Calculated properties

1. gadolinium and tantalum co-doped Hf0.5Zr0.5O2, monoclinic P21/c polymorph, 3.12% and 3.12% of cation sites respectively, fully relaxed Hf15Zr15GdTaO64 supercell, one special quasi-random structure: r²SCAN+rVV10 (remark: not checked against measurements) E − E_Pca2_1 -34.4 meV per formula unit
2. HfO2:Y,Ti (Pbcn, cation fractions 6.25% Y and 3.12% Ti, compensating V_O on 1.56% of O sites), fully relaxed Hf29Y2TiO63 supercell, one special quasi-random structure: GGA-PBEsol (remark: not checked against measurements) E − E_Pca2_1 77.0 meV per formula unit
3. tetragonal (P42/nmc) phase of ZrO2 with cation-site La on 3.12% of cation sites and anion-site F on 1.56% of anion sites, fully relaxed Zr31LaO63F supercell, one special quasi-random structure: GGA-PBEsol (remark: the same calculation in r2SCAN+rVV10 missed its lab check) E − E_Pca2_1 25.3 meV per formula unit
4. Cr-doped monoclinic Hf0.5Zr0.5O2 (P21/c) with Cr on 6.25% of cation sites and charge-compensating vacancies on 1.56% of O sites, fully relaxed Hf15Zr15Cr2O63 supercell, one special quasi-random structure: HSE06 on r²SCAN+rVV10 geometries (remark: not checked against measurements) E − E_Pca2_1 -66.4 meV per formula unit
5. vacancy-compensated antipolar Pbca-ZrO2 (6.25 cation% La, 3.12 cation% Ce, 1.56% of O sites vacant), fully relaxed Zr29La2CeO63 supercell, one special quasi-random structure: r²SCAN+rVV10 (remark: not checked against measurements) E − E_Pca2_1 -5.2 meV per formula unit
6. antipolar orthorhombic (Pbca) ZrO2 co-doped with 3.12 cat.% Ga and 3.12 cat.% Ta, fully relaxed Zr30GaTaO64 supercell, one special quasi-random structure: r2SCAN meta-GGA (remark: not checked against measurements) E − E_Pca2_1 -3.7 meV per formula unit
7. non-polar orthorhombic (Pbcn) HfO2 with Ba on 3.12% of the cation sites and compensating vacancies on 1.56% of the O sites, stress-free, one quasi-random Hf31BaO63 cell: HSE06 on r²SCAN+rVV10 geometries (remark: not checked against measurements) E − E_Pca2_1 8.4 meV per formula unit
8. tetragonal (P42/nmc) phase of Hf0.5Zr0.5O2 doped with Mn on 9.38% of cation sites, with 4.69% of the O sites vacant for charge compensation, fully relaxed Zr15Hf14Mn3O61 supercell, one special quasi-random structure: r2SCAN meta-GGA (remark: the same calculation in r2SCAN+rVV10 missed its lab check; the tetragonal cell is distorted, and is tetragonal only on average; an electronic state is unsure) E − E_Pca2_1 -24.9 meV per formula unit
9. tetragonal P42/nmc phase of Hf0.5Zr0.5O2 with Gd (3.12% of cation sites) and Ga (3.12% of cation sites), charge-balanced by vacancies on 1.56% of the O sublattice, fully relaxed Hf15Zr15GdGaO63 supercell, one special quasi-random structure: HSE06 on r²SCAN+rVV10 geometries (remark: the same calculation in r2SCAN+rVV10 missed its lab check) E − E_Pca2_1 13.7 meV per formula unit
10. Gd,Ti-codoped m-ZrO2 (P21/c), 6.25% Gd and 3.12% Ti per cation site, compensating V_O on 1.56% of O sites, fully relaxed Zr29Gd2TiO63 supercell, one special quasi-random structure: GGA-PBEsol (remark: not checked against measurements) E − E_Pca2_1 -46.2 meV per formula unit
11. Cd-doped orthorhombic Pbcn HfO2 with 9.38% of cation sites doped and charge-compensating O vacancies on 4.69% of O sites, fully relaxed Hf29Cd3O61 supercell, one special quasi-random structure: GGA-PBEsol (remark: not checked against measurements) E − E_Pca2_1 145.9 meV per formula unit
12. tetragonal (P42/nmc) phase of HfO2 doped with Mg on 3.12% of cation sites, with 1.56% of the O sites vacant for charge compensation, fully relaxed Hf31MgO63 supercell, one special quasi-random structure: HSE06 on r²SCAN+rVV10 geometries (remark: the same calculation in r2SCAN+rVV10 missed its lab check) E − E_Pca2_1 56.9 meV per formula unit
13. antipolar orthorhombic (Pbca) ZrO2 co-doped with 6.25 cat.% Gd and 6.25 cat.% Ta, fully relaxed Zr28Gd2Ta2O64 supercell, one special quasi-random structure: r2SCAN meta-GGA (remark: not checked against measurements) E − E_Pca2_1 -10.4 meV per formula unit
14. monoclinic (P21/c) Hf0.75Zr0.25O2 with uncompensated vacancies on 3.12% of the O sites, stress-free, one quasi-random Hf24Zr8O62 cell: r2SCAN meta-GGA (remark: not checked against measurements) E − E_Pca2_1 -49.4 meV per formula unit
15. antipolar orthorhombic (Pbca) ZrO2 co-doped with 12.5 cat.% In and 12.5 cat.% Ta, fully relaxed Zr24In4Ta4O64 supercell, one special quasi-random structure: HSE06 on r²SCAN+rVV10 geometries (remark: not checked against measurements) E − E_Pca2_1 -4.7 meV per formula unit
16. Ce-doped t-Hf0.5Zr0.5O2 (P42/nmc, 3.12% Ce on cation sites), fully relaxed Zr16Hf15CeO64 supercell, one special quasi-random structure: r2SCAN meta-GGA (remark: the same calculation in r2SCAN+rVV10 missed its lab check) E − E_Pca2_1 49.5 meV per formula unit
17. Te-doped t-Hf0.5Zr0.5O2 (P42/nmc, 3.12% Te on cation sites), fully relaxed Zr16Hf15TeO64 supercell, one special quasi-random structure: r2SCAN meta-GGA (remark: the same calculation in r2SCAN+rVV10 missed its lab check) E − E_Pca2_1 62.7 meV per formula unit
18. vacancy-compensated Ga-doped Hf0.5Zr0.5O2 in the antipolar Pbca structure, 12.5% Ga on cation sites, 3.12% V_O on O sites, fully relaxed Hf14Zr14Ga4O62 supercell, one special quasi-random structure: r2SCAN meta-GGA (remark: not checked against measurements) E − E_Pca2_1 23.5 meV per formula unit
19. m-phase HfO2 (P21/c) with a cerium content of 9.38% of all cations, fully relaxed Hf29Ce3O64 supercell, one special quasi-random structure: r²SCAN+rVV10 (remark: not checked against measurements) E − E_Pca2_1 -19.8 meV per formula unit
20. antipolar orthorhombic (Pbca) ZrO2 co-doped with 6.25 cat.% Lu and 6.25 cat.% Nb, fully relaxed Zr28Lu2Nb2O64 supercell, one special quasi-random structure: DFT-LDA (remark: not checked against measurements) E − E_Pca2_1 -12.7 meV per formula unit
21. antipolar orthorhombic (Pbca) ZrO2 with Co on 6.25% of the cation sites and compensating vacancies on 3.12% of the O sites, stress-free, one quasi-random Zr30Co2O62 cell: r²SCAN+rVV10 (remark: not checked against measurements) E − E_Pca2_1 -10.3 meV per formula unit
22. La,Ti-codoped m-ZrO2 (P21/c), 12.5% La and 6.25% Ti per cation site, compensating V_O on 3.12% of O sites, fully relaxed Zr26La4Ti2O62 supercell, one special quasi-random structure: r²SCAN+rVV10 (remark: not checked against measurements; the polar phase is strongly distorted) E − E_Pca2_1 1.8 meV per formula unit
23. Y,Si-codoped m-ZrO2 (P21/c), 6.25% Y and 3.12% Si per cation site, compensating V_O on 1.56% of O sites, fully relaxed Zr29Y2SiO63 supercell, one special quasi-random structure: DFT-LDA (remark: not checked against measurements) E − E_Pca2_1 -23.4 meV per formula unit
24. tetragonal (P42/nmc) phase of HfO2 doped with Nd on 6.25% of cation sites, with 1.56% of the O sites vacant for charge compensation, fully relaxed Hf30Nd2O63 supercell, one special quasi-random structure: DFT-LDA (remark: the same calculation in r2SCAN+rVV10 missed its lab check; the tetragonal cell is distorted, and is tetragonal only on average) E − E_Pca2_1 20.4 meV per formula unit